First-principles data

Q: What does r2SCAN meta-GGA give for Si-doped Σ9 (114)[1-10] symmetric tilt grain boundary of fcc Cu (substituting on the most compressed Cu site, one solute atom per 1.08 nm²) (remark: this method missed its lab check)?
A: The impurity segregation energy with respect to the substitutional position in bulk Cu (negative = attractive) is -0.12 eV.

Q: What does DFT (PBEsol) give for In at the Cu(111)/Al-terminated wurtzite AlN(0001) coincidence interface (one solute atom per 0.72 nm², matched at 13:9 surface cells, rotated by 13.9°, AlN strained by -2.2% and -2.2%) (remark: not checked against measurements; an idealized interface, with no sites tried inside the AlN)?
A: The solute binding energy at the most stable site relative to a substitutional site in bulk Cu, negative if bound is -0.17 eV.

Q: What does RPBE give for calcium at the coincidence-lattice interface of copper (111) with the nitrogen-terminated (111) face of TiN (one solute atom per 0.66 nm², matched at 4:3 surface cells, rotated by 30°, TiN strained by -2.4% and -2.4%) (remark: not checked against measurements; an idealized interface, with no sites tried inside the TiN; may depend strongly on the coverage; the two sides sheared, so it depends on the coverage)?
A: The solute binding energy at the most stable site relative to a substitutional site in bulk Cu, negative if bound is -2.02 eV.

Q: What does RPBE give for interfacial As at coincident Cu(111)/Ru(0001) (one solute atom per 0.72 nm², matched at 13:12 surface cells, rotated by 16.1°, Ru strained by -2.7% and -2.7%) (remark: not checked against measurements; an idealized interface, with no sites tried inside the Ru)?
A: The solute binding energy at the most stable site relative to a substitutional site in bulk Cu, negative if bound is -0.44 eV.

Task: estimate the DFT (PBEsol) result for Re at the coincidence interface of Cu(111) with N-terminated WC-type TaN(0001) (one solute atom per 0.66 nm², matched at 4:3 surface cells, rotated by 30°, TaN strained by -0.6% and -0.6%) (remark: not checked against measurements; an idealized interface, with no sites tried inside the TaN).
Answer: solute binding energy at the most stable site relative to a substitutional site in bulk Cu, negative if bound -1.01 eV

Task: estimate the r2SCAN meta-GGA result for Rh at the Cu(111)/β-Si₃N₄(0001) coincidence interface (substituting on the most open Cu site, one solute atom per 0.50 nm², matched at 9:1 surface cells, rotated by 0°, Si3N4 strained by -0.3% and -0.3%) (remark: not checked against measurements; an idealized interface, with no sites tried inside the Si3N4).
Answer: impurity segregation energy with respect to the substitutional position in bulk Cu (negative = attractive) 0.25 eV